With r2SCAN+rVV10, we obtain for polar orthorhombic Hf<sub>0.5</sub>Zr<sub>0.5</sub>O<sub>2</sub> with both Ge substitution (3.12% of cation sites) and uncompensated O-site vacancies (3.12% of O sites) (stress-free, one quasi-random Zr16Hf15GeO62 cell, uniform polarization reversal with the polar and spacer layers swapping roles) a mean displacement of the anion sublattice relative to the cation sublattice of 0.524 Å and a Z* of an anion averaged over its travel of -2.06 e. With ωB97X-D3(BJ), we obtain for the transition state of the gas-phase oxidative addition Pt(CH3)2(cod) + SiH2Cl2 → PtH(SiHCl2)(CH3)2(cod) (singlet path; cod: 1,5-cyclooctadiene) an imaginary frequency ν‡ (absolute value) of 94 1/cm and a net Hirshfeld charge on the first reactant moiety of 0.13 e. With PBE0-D3(BJ)/SMD//B3LYP-D4, we obtain for HF<sub>2</sub>⁻-induced Si–O scission of Si(NHSiH<sub>3</sub>)<sub>2</sub>(OH)-OSiH<sub>3</sub> (SiON cluster model) in water (3 further explicit waters, etchant at 1 mol/L, associative path) (remark: this method missed its lab check) a relative Gibbs energy of the pre-reactive complex (25 °C, separated reactants as zero) of 16.8 kJ/mol, a Gibbs free energy change at 25 °C from the separated reactants to transition state 1 (Si-F bond-forming step) of 48.7 kJ/mol, a free energy ΔG of the reaction intermediate referenced to infinitely separated reactants (adduct, 25 °C) of 30.7 kJ/mol, a G(TS2) − G(separated reactants) for Si–O bond breaking with H transfer at 25 °C of 53.4 kJ/mol and a relative Gibbs energy of the post-reaction complex (25 °C, separated reactants as zero) of 13.7 kJ/mol. With ωB97M-V without VV10//ωB97X-D3(BJ), we obtain for gaseous AlI3 (name: aluminium triiodide) a magnitude of the dipole moment of 0.01 D. Calculations on a polar o-phase (Pca21) ZrO<sub>2</sub> (001) film with 8 layers of metal ions and vacuum on both sides (polar axis c, bare, faces named by its polarization as cut) with PBEsol on r2SCAN+rVV10 geometries (remark: not checked against measurements) yield a bulk energy of the parent phase with respect to monoclinic P21/c bulk of 52.3 meV per cation. With PBEsol, we obtain for the Σ9 (771)/(-5-57)[1-10] asymmetric tilt grain boundary in diamond-cubic Si (remark: not checked against measurements; a lower structure may exist; may depend on the cell's size) a σ<sub>GB</sub> (grain boundary energy) of 0.439 J m⁻². With optB88-vdW//rev-vdW-DF2, we obtain for Ir(211): cyclo[C(CH<sub>2</sub>CH<sub>3</sub>)CH<sub>2</sub>CH<sub>2</sub>CH<sub>2</sub>CH]* → cyclo[C(CH<sub>2</sub>CH<sub>3</sub>)CH<sub>2</sub>CH<sub>2</sub>CHCH]* + H* (remark: the same calculation in rev-vdW-DF2 missed its lab check) an E<sub>a</sub> from the adsorbed reactant of 0.33 eV and a transition-state energy relative to the gas-phase reactant of -1.98 eV. Calculations on the 11 O atoms (those within 4 Å of the defect) at interstitial H (charge -1; as H on metal; nearest metals Zn at 1.7 Å, Zn at 1.7 Å, Ga at 2.2 Å, In at 2.8 Å and In at 3.0 Å) in InGaZnO<sub>4</sub> in the amorphous state with r2SCAN (remark: not checked against measurements; a learned potential made the glass; usually not the lowest form at this charge; without the cell's charged background, about 0.2 eV higher per unit of positive charge) yield a mean O 1s binding energy shift in the initial-state approximation, relative to the same atoms without the defect of -0.23 eV. Calculations on a top Hf atom (originally bonded to 4 O and 3 Cl) carrying 4 hfac (the surface has 4 Cl fewer) on chlorinated (-111)-oriented slab of monoclinic HfO<sub>2</sub> with 9.2 × 10¹⁴ chlorine atoms per cm² (1.31 nm² cell) with r2SCAN+rVV10 (remark: crowded by its periodic images; includes the strain of a crowded layer) yield a Bader atomic charge of Hf of 2.81 e, a total Bader charge of the ligands of -2.89 e, an outward movement of the Hf atom of 5.56 Å and a remaining back-bond count of the Hf atom to the surface of 0.0. With r2SCAN+rVV10, we obtain for isolated Pd atom on defective free-standing ML 1H-MoS<sub>2</sub> (one V_S, upper S sublayer) (where it lands from above) a Bader charge of Pd of -0.16 e, a μ_Pd (Hirshfeld) of 0.00 Bohr magnetons, a N↑ − N↓ of 0 Bohr magnetons and a shortest Pd-Mo distance of 2.65 Å. Calculations on the gas-phase electron-impact dissociative ionization TiOI<sub>2</sub> + e⁻ → I⁺ + TiOI + 2e⁻ with PBE0-D3(BJ)//ωB97X-D3(BJ) (remark: not checked against measurements; includes a large, rough spin-orbit shift) yield a thermodynamic threshold (T = 0 K) of 13.35 eV. Calculations on an In atom (bonded to 6 O; 2.60 Å from the defect) at interstitial H (charge +1; as a hydroxyl; nearest metals In at 2.6 Å, In at 2.6 Å, Zn at 2.7 Å, Zn at 2.8 Å and Zn at 3.0 Å) in amorphous InZnO_x (In/Zn = 2/1) with r2SCAN (remark: not checked against measurements; a learned potential made the glass; includes a lasting rearrangement of the glass; without the cell's charged background, about 0.2 eV higher per unit of positive charge; with the core hole its sign may differ) yield an initial-state ΔBE(In 1s) vs. the In mean in the defect-free film of 0.36 eV and an initial-state In 1s core-level binding energy shift relative to the same atom in the defect-free structure of 0.27 eV. Calculations on an H atom (neighbours In at 1.99 Å (which has 5 O), In at 2.08 Å (4 O); nearest O at 2.54 and 2.71 Å) at an O vacancy holding one H (charge +1; as H on metal; the missing O was bonded to 3 In; nearest metals In at 2.1 Å, In at 2.2 Å, In at 2.4 Å, In at 3.1 Å and In at 3.2 Å) in amorphous InGaZnO_x (In/Ga/Zn molar ratio 4/2/3) with LAK on r2SCAN geometries (remark: such values missed their lab check, which had only other elements; a learned potential made the glass) yield a C_Q(²H) of 0.024 MHz and an electric-field-gradient (EFG) asymmetry η of 0.89. Calculations on gaseous Mo(PH3) (name: (phosphine)molybdenum) with ωB97M-V//ωB97X-D3(BJ) (remark: a species has a lower, rearranged form) yield a ΔE for cation relaxation from the neutral equilibrium structure of -0.07 eV. With r2SCAN, we obtain for the asymmetric 45.0° grain boundary (4 -4 1)/(-1 -14 10) (Σ99) in CsCl-type RuAl a largest interstitial site radius, center to nearest nucleus of 2.23 Å. Calculations on the Si-terminated MoSi<sub>2</sub>(10-11) slab (hexagonal bulk structure) with MoI<sub>4</sub> adsorbed with rev-vdW-DF2 (remark: the surface itself rearranges) yield a ΔE<sub>ZPE</sub>,ads of 0.03 eV, a net Bader charge of the adsorbate of -0.72 e, a work function change upon adsorption at one adsorbate per 1.07 nm² of 0.01 eV and a harmonic ν<sub>max</sub> of the adsorbate of 241 1/cm. Calculations on an O atom (bonded to 2 Si at 1.63 to 1.64 Å with an angle of 134°; 4.0 Å from the defect's centre; 2.5 Å into the amorphous SiO2 from the interface) at an O vacancy (charge 0; 5.6 Å into the amorphous SiO2 from the interface) in a stack of SiO2 on Si0.75Ge0.25(001) strained to Si with HSE06 (remark: one small model of the interface; the alloy is an ordered stand-in) yield a ground-state IAO charge of O of -0.92 e. Calculations on the reaction SiHCl3(g) → SiHCl2* + Cl* (dissociative adsorption) at the two atoms of one dimer (bare Si and bare Si) on otherwise hydrogen-terminated silicon (001)-(2×1) with one tin atom in the nearest equivalent top site not bonded to the reaction site (2.36 nm² cell) with RPBE//r2SCAN+rVV10 (remark: r2SCAN+rVV10 missed its lab check on barriers) yield a ΔE‡ (from the adsorbed state) of 0.30 eV, an E<sub>TS</sub> relative to separated reactants of 0.45 eV, a reverse activation barrier E<sub>a</sub>(rev) of 2.02 eV and a maximum uphill energy along the reaction pathway, from any state to any later one of 0.45 eV. With scalar-relativistic CCSD(T), we obtain for an isolated neutral Cr–Hf atom pair (lowest electronic state found, relative to the separate atoms) (remark: not checked against measurements; lacks spin-orbit coupling, which matters here; less sure, as one determinant describes the pair poorly) a pair potential V(r) at r = 1.5 Å of 7.191 eV, a pair potential V(r) at r = 1.6 Å of 3.569 eV and a pair potential V(r) at r = 1.8 Å of 0.297 eV. Calculations on *CH<sub>3</sub>N → *CH<sub>2</sub>N + *H on TaSi<sub>2</sub>(10-12) (Si-terminated) with rev-vdW-DF2 (remark: the surface itself rearranges) yield a length of the breaking C-H bond in the transition state of 1.65 Å, a ν<sub>imag</sub> of the transition state (magnitude, slab frozen) of 871 1/cm, a net Bader charge of the adsorbate at the transition state of -1.53 e and an E<sub>ZPE</sub>(TS) − E<sub>ZPE</sub>(IS) of -0.17 eV. With ωB97M-V//ωB97X-D3(BJ), we obtain for the gas-phase dissociation Mo(iPrCp)2H2 → Mo(iPrCp)2H + H (remark: not checked against measurements) a bond strength (BDE, 0 K) of 2.78 eV. With transition-state theory on ωB97M-V//r2SCAN+rVV10, we obtain for the reaction SiH3Me → SiCH5* + H* (SiH3Me = methylsilane) on dried amorphous SiO<sub>2</sub> surface exposing strained Si sites (free OH density 1.4 nm⁻²) (1.45 nm² cell, gas at 10 Pa) (remark: r2SCAN+rVV10 missed its lab check on sticking probabilities; one patch of a glass that a learned potential made; the product can fall back, so it assumes a further step that takes 1 s; the slab has a lower form; with estimated vibrations) a log10(r<sub>net</sub> / s⁻¹) per site at 150 °C, competing reactions neglected of -1.1, a log10(r<sub>net</sub> / s⁻¹) per site at 250 °C, competing reactions neglected of -0.8, a log10(r<sub>net</sub> / s⁻¹) per site at 350 °C, competing reactions neglected of -1.1 and a log10(r<sub>net</sub> / s⁻¹) per site at 450 °C, competing reactions neglected of -2.6. With RPBE//r2SCAN+rVV10, we obtain for the etch reaction NiCl2(s) + H(Me2amd)(g) → NiCl(Me2amd)(g) + HCl(g) (Me2amd = N,N'-dimethylacetamidinate) of NiCl<sub>2</sub> bulk phase (R-3m) (remark: only r2SCAN+rVV10 has a lab check's verdict) an overall reaction energy per atom removed of 1.12 eV. Calculations on gaseous ZnCpMe⁺ (doublet, rearranged, cation of: (cyclopentadienyl)(methyl)zinc) with ωB97X-D3(BJ) yield a zero-point energy of 3.215 eV.